Formula  Symmetry  System  Theory  Remark  E_f [eV]
tetragonal Ti₃Ge₂  P4/mbm, No. 127  neutral Ge-on-Ti antisite defect (4-fold site), 30-atom host supercell, Ge-rich regime  DFT-r2SCAN  -  0.9
triclinic TaMo₃Se₆Te₂  P1, No. 1  neutral Mo interstitial, 24-atom cell, μi = μi(pure element)  DFT (LDA)  doubtful: it includes the strain energy of another functional's geometry  1.6
rhombohedral LiLa₂FeO₆  R3̄, No. 148  neutral Li interstitial, 40-atom cell, μi = μi(pure element)  DFT-PBEsol  not the ground state  -0.3
monoclinic PtAuBi₆  C2/m, No. 12  neutral Au vacancy, 32-atom cell, μi = μi(pure element)  PET-OMAD-S (machine-learned potential)  -  0.4